{"formula": "aqueous SiF3-OSiF3 + F⁻ reaction (Si–O cleavage, SiO2 cluster model)", "case": "3 further explicit waters, etchant at 1 mol/L, associative path", "xc": "ωB97M-V/C-PCM//B3LYP-D4", "remark": "this method missed its lab check", "Gibbs energy barrier at 25 °C (largest rise from the reactants or any minimum reached first) [kJ/mol]": 41.3, "log10 of the Eyring rate per bond in s⁻¹ (25 °C, 1 mol/L of etchant)": 5.6}
{"formula": "aqueous-phase reaction of HCl with Si(OH)3-SiH3 (Si cluster model) that breaks the Si-Si bond", "case": "3 further explicit waters, etchant at 1 mol/L, its parts already together, direct path with no adduct", "xc": "DLPNO-CCSD(T)/CBS//B3LYP-D4 plus ωB97M-V/SMD solvation", "remark": "this method missed its lab check", "Gibbs energy barrier at 25 °C (largest rise from the reactants or any minimum reached first) [kJ/mol]": 129.8, "log10 of the Eyring rate per bond in s⁻¹ (25 °C, 1 mol/L of preassociated etchant)": -9.9}
{"formula": "Si–O bond cleavage by aqueous HF2⁻ at SiF2-O in the SiF2O(SiH2O) ring (a cluster model of strained SiO2)", "case": "3 further explicit waters, etchant at 1 mol/L, an alternative to the lowest path found, associative path", "xc": "LC-ωPBE-D3(BJ)/SMD//B3LYP-D4", "remark": "this method missed its lab check; rough, as a constrained structure stands in for a saddle", "Gibbs energy barrier at 25 °C (largest rise from the reactants or any minimum reached first) [kJ/mol]": 35.2}
{"formula": "the aqueous cleavage of the Nb-O bond of NbO(OH)2-ONbO(OH)2 (a cluster model of Nb2O5) by HF", "case": "3 further explicit waters, etchant at 1 mol/L, an alternative to the lowest path found, a path on which the metal first binds the new group", "xc": "PBE0-D3(BJ)/SMD//B3LYP-D4", "remark": "this method missed its lab check; rough, as a constrained structure stands in for a saddle; the metal has fewer neighbors than in many solids, so may react far more easily than its film; the metal may hold too few waters; ωB97M-V's barriers on metals are below measured ones; forms with a further bridge, which can be much lower, were left out", "Gibbs energy barrier at 25 °C (largest rise from the reactants or any minimum reached first) [kJ/mol]": 65.1}
{"formula": "the aqueous cleavage of the Si-N bond of Si(NH2)2F-NHSiH3 (a cluster model of silicon nitride) by F⁻", "case": "4 further explicit waters, etchant at 1 mol/L, a second alternative to the lowest path found, associative path", "xc": "PBE0-D3(BJ)/SMD//B3LYP-D4", "remark": "this method missed its lab check; ωB97M-V's Si-N barriers are far below those from measured etch rates", "Gibbs energy barrier at 25 °C (largest rise from the reactants or any minimum reached first) [kJ/mol]": 85.3}
{"formula": "HF-facilitated reaction of water with SiCl3-Cl that breaks the Si–Cl bond in aqueous solution", "case": "3 further explicit waters, etchant at 1 mol/L, associative path", "xc": "LC-ωPBE-D3(BJ)/SMD//B3LYP-D4", "remark": "this method missed its lab check", "Gibbs energy barrier at 25 °C (largest rise from the reactants or any minimum reached first) [kJ/mol]": 60.3, "log10 of the Eyring rate per bond in s⁻¹ (25 °C, 1 mol/L of etchant)": 2.2}
{"formula": "attack of aqueous HF2⁻ on the SiGe cluster model SiH(GeH3)2-SiH3 with cleavage of the Si–Si bond", "case": "3 further explicit waters, etchant at 1 mol/L, a second alternative to the lowest path found, associative path", "xc": "PBE0-D3(BJ)/SMD//B3LYP-D4", "remark": "this method missed its lab check", "Gibbs energy barrier at 25 °C (largest rise from the reactants or any minimum reached first) [kJ/mol]": 130.7}
{"formula": "wet-chemical oxidation by aqueous HO2⁻ of the Si-Si bond of SiF2-Si on a Si(100)-like edge of a 10-atom Si cage cluster passivated with H", "case": "3 further explicit waters, etchant at 1 mol/L, an alternative to the lowest path found, multistep oxidation", "xc": "ωB97M-V/C-PCM//B3LYP-D4", "remark": "this method missed its lab check; rough, as a constrained structure stands in for a saddle", "Gibbs energy barrier at 25 °C (largest rise from the reactants or any minimum reached first) [kJ/mol]": 41.1}
{"formula": "Si–O scission (cluster: Si(CH3)(OH)2-OSiH3, model for: low-k SiCOH, etchant: aq. F⁻)", "case": "3 further explicit waters, etchant at 1 mol/L, associative path", "xc": "ωB97M-V/C-PCM//B3LYP-D4", "remark": "this method missed its lab check", "Gibbs energy barrier at 25 °C (largest rise from the reactants or any minimum reached first) [kJ/mol]": 60.1, "log10 of the Eyring rate per bond in s⁻¹ (25 °C, 1 mol/L of etchant)": 2.3}
{"formula": "H2SO4-promoted aqueous-phase hydrolysis of the Si-O linkage in the Si(OH)3-OSi(OH)3 cluster representing SiO2", "case": "3 further explicit waters, etchant at 1 mol/L, its parts already together, an alternative to the lowest path found, associative path", "xc": "r2SCAN-D4/SMD//B3LYP-D4", "remark": "this method missed its lab check", "Gibbs energy barrier at 25 °C (largest rise from the reactants or any minimum reached first) [kJ/mol]": 72.4}
{"formula": "wet-etch step in which aqueous HF and H3O⁺ together break the Ge-O bond of the SiGe oxide model GeF3-OSiH3", "case": "3 further explicit waters, etchant at 1 mol/L, its parts already together, an alternative to the lowest path found, associative path", "xc": "PBE0-D3(BJ)/SMD//B3LYP-D4", "remark": "this method missed its lab check; rough, as a constrained structure stands in for a saddle; the vibrations don't confirm a saddle", "Gibbs energy barrier at 25 °C (largest rise from the reactants or any minimum reached first) [kJ/mol]": 41.3}
{"formula": "the aqueous cleavage of the Ga-O bond of Ga(OH)2(H2O)-OSi(OH)3 (a cluster model of a silicate of Ga) by acid hydrolysis with H3O⁺", "case": "3 further explicit waters, etchant at 1 mol/L, hydrolysis", "xc": "ωB97M-V/SMD//B3LYP-D4", "remark": "this method missed its lab check; the metal has fewer neighbors than in many solids, so may react far more easily than its film; the metal may hold too few waters; ωB97M-V's barriers on metals are below measured ones; forms with a further bridge, which can be much lower, were left out", "Gibbs energy barrier at 25 °C (largest rise from the reactants or any minimum reached first) [kJ/mol]": 30.8, "log10 of the Eyring rate per bond in s⁻¹ (25 °C, 1 mol/L of etchant)": 7.4}